{"compound": "MoRh2Pt4", "space_group": "C2/m", "method": "DFT (r2SCAN)", "volume [Å³/atom]": 14.8}